Simulation summary

NbRbSe3 in Cmc2_1 (-1% biaxial strain in the (001) plane) was studied in r²SCAN (remark: doubtful: the gap is so narrow that the bands may be crossed or inverted), where its calculated band gap equals 0.1 eV.
Within optB88-vdW, SrO3 in Aea2 is found to have a calculated band gap of 2.0 eV.
Within HISS, GaAl3Te2SeS in Cm is found to have a calculated band gap of 2.0 eV.
Al4PtSi in R-3m was studied in HSE06, where its calculated band gap equals 0.0 eV.
Within rev-vdW-DF2, tungstenite (WS2) in P6_3/mmc (at 3 GPa) is found to have a calculated band gap of 0.8 eV. In the lab, WS2 (2H, P63/mmc) at ambient pressure shows a band gap of 1.35 eV (bulk).
Within PBEsol, LiGe2H3O5 in P1 is found to have a calculated band gap of 2.1 eV.
RbH2I in Pmmn was studied in rVV10, where its calculated band gap equals 4.2 eV.
Ga4C3 in R-3m (+1.6% biaxial strain in the (0001) plane, other dimensions held) was studied in HISS, where its calculated band gap equals 1.5 eV.